Simulation summary

triclinic V$_{3}$OF$_{11}$ (#1)
functional: r2SCAN+U+rVV10
avg. Bader charge (V): 2.45 e
avg. Bader charge (O): -0.68 e
avg. Bader charge (F): -0.61 e

orthorhombic Ir$_{2}$PdMgO$_{6}$ (#65)
functional: r²SCAN
elastic stiffness C44: 19.0 GPa
elastic stiffness C55: 52.4 GPa
elastic stiffness C66: 96.7 GPa

hexagonal AuTa$_{4}$C$_{2}$S (#187)
functional: r²SCAN
real permittivity ε′ at 633 nm: -5.2
imaginary part of the relative permittivity at 633 nm: 20

monoclinic ZnAgKCl$_{5}$ (#15)
functional: r2SCAN+rVV10
electron occupation of the 3p subshell per potassium atom: 6.0
DOS-weighted average of E − E$_{VBM}$ over occupied K 3p states: -11.67 eV
electron occupation of the 4d subshell per silver atom: 9.5
DOS-weighted average of E − E$_{VBM}$ over occupied Ag 4d states: -3.11 eV
electron occupation of the 3d subshell per zinc atom: 10
DOS-weighted average of E − E$_{VBM}$ over occupied Zn 3d states: -5.47 eV

monoclinic YBiFe$_{6}$B$_{8}$O$_{24}$ (#3)
functional: r2SCAN+U
electron density-of-states effective mass: 19 mₑ
N$_{c}$ at 300 K: 2.1e+21 cm⁻³
separation between the lowest conduction band and the next one of the same spin: 0.00 eV
hole effective mass: 3.3 mₑ
hole density-of-states effective mass: 3.0 mₑ
valence-band effective DOS at 300 K: 1.3e+20 cm⁻³

NiPt2Se4 (Fd-3m)
functional: r²SCAN
wavelength of the reflectance dip: 450 nm
reflectance at the dip minimum: 27 %

orthorhombic Zr$_{2}$EuLaO$_{7}$ (#74)
functional: HSE
calculated band-gap energy: 2.99 eV

La12Mn5C15 (P-62m)
functional: r²SCAN
avg. Bader charge (La): 1.55 e
avg. Bader charge (Mn): 0.52 e
avg. Bader charge (C): -1.42 e

Ta2CrRh (P4/mmm)
functional: r²SCAN
average volume per atom: 15.2 Å3/atom

rhombohedral FeMnN$_{2}$ (#160)
functional: r2SCAN+SOC
anisotropy constant K: 0.48 MJ/m³
magnetocrystalline anisotropy (MCA): 0.064 meV per magnetic atom

cubic InIrRhMg (#216)
functional: r²SCAN
real permittivity ε′ at 633 nm: -3.9
imaginary part of the relative permittivity at 633 nm: 17

Sc2Ir3Ga (P63/mmc)
functional: r²SCAN
color coordinate L*: 76
colour parameter a*: 3
CIE b*: -5
colour coordinate C* (CIELAB): 5

monoclinic AmCs$_{4}$O$_{4}$ (#12)
functional: r²SCAN
electron m* (∥ b): 1.6 mₑ
electron effective mass at 3° from the a axis: 26 mₑ

tetragonal NiGe$_{4}$ (#123)
functional: r2SCAN+rVV10
interband imaginary permittivity ε″ at 3 eV: 19
interband imaginary permittivity ε″ at 5 eV: 8.1

MnInF6 (P-1)
functional: r2SCAN+U
valence-band effective DOS at 300 K: 6.2e+19 cm⁻³
energy offset ΔE to the next same-spin valence band: 1.83 eV
separation of the valence-band edges of the two spin channels: 2.15 eV

trigonal Er$_{2}$O$_{2}$Se (#164)
functional: HSE
remark: 4f levels left out
calculated band-gap energy: 3.14 eV

Cs2Th2SnTe6 (C2/m)
functional: r2SCAN+rVV10
electric field gradient V$_{zz}$ at Cs: -7.17 ×10²¹ V/m²
EFG asymmetry (Cs): 0.17
Cs quadrupolar coupling constant C$_{Q}$ (absolute value): 0.595 MHz
highest Cs NQR frequency: 0.127 MHz
electric field gradient V$_{zz}$ at Th: 4.85 ×10²¹ V/m²
EFG asymmetry (Th): 0.08

Bi5S8 (F-43m)
functional: r2SCAN+rVV10
mean Bader atomic volume of bismuth: 23.2 Å^3
mean Bader atomic volume of sulfur: 33.3 Å^3

Co2Sb3 (R-3c)
functional: r²SCAN
worst-axis resistivity scaling figure of merit ρ$_{0}$ × λ: 26.3 ×10⁻¹⁶ Ω m²
spin polarization of the current: 45 %

orthorhombic Rh$_{3}$Fe$_{3}$V$_{2}$ (#47)
functional: r²SCAN
average interband ε₂ between 800 and 2500 nm: 36

trigonal CdPb$_{2}$Br$_{6}$ (#147)
functional: r2SCAN+rVV10
E$_{form}$: -1.02 eV per atom

tetragonal ordered Hf$_{0.5}$Ti$_{1.5}$Ru (#123)
functional: r²SCAN
worst-axis resistivity scaling figure of merit ρ$_{0}$ × λ: 18.8 ×10⁻¹⁶ Ω m²

tetragonal Ga$_{5}$HfSc$_{2}$ (#107)
functional: r²SCAN
DOS(E$_{F}$) (with SOC): 0.38 per eV per atom

orthorhombic AlMnTa (#74)
functional: r²SCAN
Mn quadrupolar coupling constant C$_{Q}$ (absolute value): 15.7 MHz
highest Mn NQR frequency: 4.67 MHz
electric field gradient V$_{zz}$ at Al: -1.30 ×10²¹ V/m²
EFG asymmetry (Al): 0.73
Al quadrupolar coupling constant C$_{Q}$ (absolute value): 4.60 MHz
highest Al NQR frequency: 1.27 MHz